Computed values

r²SCAN molecular dynamics predicts that the recoil ejection of Ru from the surface of bare (10-10) face of Ru (one run with a 11.24 eV kick on the outermost Ru, bonded to the surface by 8 Ru-Ru bonds, 25° from the outward normal at a random open azimuth, 0.92 nm² surface cell at 0 K) has a net upward shift of the ruthenium atom 12.9 fs into the trajectory of 0.53 Å, a net upward shift of the ruthenium atom 25.44 fs into the trajectory of 1.01 Å, a net upward shift of the ruthenium atom 41.23 fs into the trajectory of 1.56 Å, a net upward shift of the ruthenium atom 56.03 fs into the trajectory of 2.01 Å, a net upward shift of the ruthenium atom 75 fs into the trajectory of 2.51 Å and a net upward shift of the ruthenium atom 98.89 fs into the trajectory of 3.02 Å.